Simulation summary

1. InAl2N3 in Imm2: PBEsol volume 11.9 Å³/atom
2. BaSrCu2P2 in P-3m1: r2SCAN formation energy -0.92 eV/atom
3. hexagonal LiCaAs in P-6m2, #187: r2SCAN+D3(BJ) volume 21.0 Å³/atom
4. orthorhombic La₂PdCuAl₄ in Amm2, #38: PET-MAD-S 1.6 (machine-learned potential) (remark: without LO-TO splitting) highest zone-center phonon frequency 326 cm-1
5. Al4P2AsSb in Amm2: PBEsol mean electron effective mass 0.28 m_e
6. tetragonal LiCdPTe₄ in I-4, #82: BEEF-vdW volume 35.3 Å³/atom
7. CaIn2TiO6 in R3: rev-vdW-DF2 (remark: doubtful) hole mass (harmonic mean over directions) 3.832 m_e
8. triclinic Na₂TlBiI₄Br₂ in P1, #1: r2SCAN lowest optical phonon at the zone centre (negative if imaginary) 28.35 cm⁻¹, mean electronic relative permittivity 4.321, long-wavelength refractive index (mean over directions) 2.079
9. tetragonal La₂Zn₂AsSbO₂ in P4mm, #99: r2SCAN hole mass (harmonic mean over directions) 0.310 m_e
10. tetragonal Co₃TlAl₂ in P4/mmm, #123, in the Co₃GeAl₂ lattice: r2SCAN lowest optical phonon at the zone centre (negative if imaginary) 123.3 cm⁻¹
11. monoclinic ordered HgGeSb₁.₅As₀.₅ in C2, #5: PET-OMat-S (machine-learned potential) shear modulus (Hill average) 18.41 GPa, Young's modulus (Hill average) 48.21 GPa, Poisson's ratio (Hill average) 0.310, longitudinal speed of sound in a polycrystal 3.192 km/s, transverse speed of sound in a polycrystal 1.676 km/s, elastic Debye temperature 177.2 K
12. rhombohedral GeAs₂Te₄ in R-3m, #166, -3.6% [1-100] uniaxial strain, lateral dimensions fixed: optB88-vdW (remark: doubtful: the gap is so narrow that the bands may be crossed or inverted) computed band gap 0.12 eV